[r²SCAN's bands fitted to HSE06's (with spin-orbit coupling)] Sc2TeSe2 (Immm): Eg used (HSE06+SOC) = 0.89 eV
[r2SCAN meta-GGA] Ba2Si5N8 (Pmn21), (100) surface: valence band maximum below the vacuum level = 5.03 eV
[r²SCAN with the coupling to phonons] Zr2Se3 (R-3): linear specific heat coefficient at the r2SCAN level = 7.14 mJ/(mol K²)
[HSE06 hybrid DFT] Cu2Ga2Te3Se (C2): theoretical minimum direct band gap = 1.34 eV
[r²SCAN+rVV10] Zn7BeTe8 (F-43m): mean refractive index change per unit pressure = -1.65 10⁻³ per GPa, max. stress optical coefficient (SOC) = 30.78 per TPa, maximum acousto-optic figure of merit M2 for longitudinal waves = 9.08 10⁻¹⁵ s³/kg, max. Brillouin FOM (n⁷p²/ρv) = 65.9 10⁻⁹ m² s/kg
[r²SCAN+U] VSbO3 (Pnma): largest local moment = 1.59 Bohr magnetons, μ_0M_s = 0.40 T, lowest energy among non-FM spin configurations, referenced to FM = 1 meV per magnetic atom
[r²SCAN+rVV10] NaVCl6(111) slab (C2/c) (remark: perhaps lowered by a distortion): E_surf = 0.18 J/m²
[TASK] Pt2SeS (P42/mcm): theoretical TASK band gap indirectness (E_dir − Eg) = 0.12 eV
[r2SCAN meta-GGA] ScSiSe (P4/nmm), spin-orbit: if heavy: minimum over directions of the phonon-limited resistivity ρ at room temperature (r2SCAN, with SOC correction if any) = 16.75 μΩ·cm, ratio of worst-direction to best-direction resistivity in r2SCAN, after any SOC correction = 9.97, Ziman resistivity ρe-ph at T = 77 K = 2.54 μΩ·cm, (1/ρ)(dρ/dT) of the phonon-limited resistivity at room temperature in r2SCAN with any SOC correction = 0.387 % per K, electron Drude lifetime τD at room temperature from r2SCAN, with spin–orbit correction if any = 8.0 fs, unscreened free-carrier plasma energy (r2SCAN meta-GGA, any SOC correction included) = 5.07 eV
[r2SCAN meta-GGA] Zr7Al (Fm-3m): magnetic moment = 0.00 Bohr magnetons per atom
[HSE06 hybrid DFT] Al2Zr2GeO6(BO3)2 (C2): theoretical band gap Eg = 5.33 eV
[a learned potential, quasi-harmonic to first order, on a structure that the potential relaxed and DFT didn't] Th2S3-type dititanium trioxide: orientationally averaged coefficient of linear thermal expansion α at room temperature from a machine-learned interatomic potential = 6.7 ×10⁻⁶ K⁻¹, mean αL (ML potential, 300–1000 K) = 8.4 ×10⁻⁶ K⁻¹, Grüneisen parameter γ at room temperature (MLIP) = 1.55, thermal pressure coefficient at room temperature from a machine-learning potential = 5.05 MPa/K, linear thermal expansion coefficient along the a axis at room temperature from a machine-learning potential = 7.7 ×10⁻⁶ K⁻¹, αb (300 K, MLIP) = 7.1 ×10⁻⁶ K⁻¹ [measured: Ti2O3 (R-3c): linear thermal expansion coefficient = 26 10⁻⁶/K (along c, 283 to 333 K), Grüneisen parameter = 1.13]
[r2SCAN meta-GGA] Hf2NbC3 (P-3m1): magnetic moment = 0.00 Bohr magnetons per atom
[r²SCAN+rVV10] KW3Te3 (P63/m): bulk modulus = 37 GPa
[r²SCAN's bands fitted to HSE06's (with spin-orbit coupling)] Mg3Sb2 (P-3m1), temperature: 900, bands: hse06, carriers: holes, doping: 19: Eg used (HSE06+SOC) = 0.48 eV
[r2SCAN meta-GGA] ScHfC2 (R-3m): G = 127 GPa, Young's modulus (Y) = 314 GPa
[r2SCAN meta-GGA] ScTaO4 (Cmmm), (010) surface: valence band maximum below the vacuum level = 7.33 eV
[r2SCAN meta-GGA] MnCo5Ge2 (P4/mmm): largest local moment = 3.34 Bohr magnetons, μ_0M_s = 1.30 T, magnitude of the spin polarisation P at the Fermi energy = 7 %, lowest energy among non-FM spin configurations, referenced to FM = 80 meV per magnetic atom
[r²SCAN+rVV10] BaSnGePN5 (P212121): magnetic moment = 0.00 Bohr magnetons per atom
[r²SCAN+U] ZnNi2SeO6 (R-3): formation energy from the elements = -1.07 eV atom⁻¹
[r²SCAN+rVV10] Cs3P7 (R3): theoretical minimum direct band gap = 1.20 eV
[derived from AMSET without the carriers' screening of phonons (r²SCAN's bands fitted to HSE06's, with spin-orbit coupling), and from the phonons' Boltzmann equation (r²SCAN)] Ca3Hg3Sb4 (I-43d), temperature: 300, bands: hse06, carriers: electrons, doping: 19: ZT at optimal n-type doping (T = 300 K, calculated κL) = 1.64
[Boltzmann equation in the hybrid HSE06] NaGa3SnP4 (P3m1), temperature: 300: direction-averaged lattice thermal conductivity κ_lat at room temperature from the HSE06 phonon BTE = 7.55 W/m-K, smallest principal value of the HSE06 BTE lattice thermal conductivity tensor at room temperature = 1.36 W/m-K, anisotropy factor κ_lat(max)/κ_lat(min) at room temperature from the BTE with the HSE06 hybrid functional = 7.84, average phonon linewidth as a percentage of frequency at room temperature from a BTE calculation at the HSE06 level = 1.01 %, wave-like tunneling fraction of κL at room temperature from the Boltzmann transport equation with HSE06 = 1.07 %
[DFT (PBEsol)] La6Al14Sn18Ge2Sb19 (P-3m1): ρ_calc = 5.23 g cm⁻³, energy relative to competing phases = 49 meV/atom, density of states at the Fermi level = 0.11 per eV per atom
[r2SCAN meta-GGA] Mg2Ge3O8 (P63mc), temperature: 300: r2SCAN-BTE phonon thermal conductivity at room temperature, maximised over all directions = 15.34 W/m-K, average lattice thermal conductivity κL at room temperature without isotope scattering (Boltzmann transport equation, r2SCAN) = 13.64 W/m-K, 4ph scattering rate Γ_4ph normalised by the total rate for heat-carrying modes at room temperature (BTE with r2SCAN force constants) = 2.0 %, phonon mean-free-path at a normalised accumulated thermal conductivity of 0.5 at room temperature (Peierls–Boltzmann equation, r²SCAN) = 60.1 nm, phononic thermal conductivity κph parallel to the crystallographic a axis at room temperature from the BTE at the r2SCAN level = 15.34 W/m-K, component of the lattice thermal conductivity tensor along b at room temperature (DFT-r2SCAN, BTE) = 15.34 W/m-K
[r²SCAN+rVV10] KAl2GeAs(001) slab (P2/m): E_surf = 0.57 J/m²
[r2SCAN meta-GGA] nickelous sulfate (NiSO4) (Cmcm): G = 60 GPa, Young's modulus (Y) = 148 GPa
[r²SCAN+rVV10] Rb2PdP2 (Cmcm): average volume per atom = 28.1 Å3/atom
[linear response in r²SCAN] CuSiP2 (I-42d), spin-orbit: if heavy: λ = 0.67
[Boltzmann equation in PET-MAD, on a structure that the potential relaxed and DFT didn't] Cs2NaAs3O9 (P213), temperature: 300: relative coherence contribution to the lattice thermal conductivity at room temperature (BTE, machine-learned potential) = 55.00 %, four-phonon scattering fraction for heat-carrying phonons at room temperature (BTE, MLIP) = 12.0 %, MLIP-BTE mean free path Λ50 at 50% thermal conductivity accumulation at room temperature = 18.6 nm, κL along a at room temperature (MLIP, BTE) = 0.39 W/m-K, κ_lat along the b axis at room temperature from the phonon Boltzmann equation with a machine-learned potential = 0.39 W/m-K, c-axis phonon thermal conductivity κph at room temperature (Boltzmann transport equation, MLFF) = 0.39 W/m-K
[r²SCAN+rVV10] CsKAs (P63/mmc): ρ_calc = 3.67 g cm⁻³, energy relative to competing phases = 68 meV/atom, atomization energy per atom = 2.06 eV atom⁻¹
[r2SCAN meta-GGA] BaSnTeO6(11-22) slab (P312): E_surf = 0.92 J/m²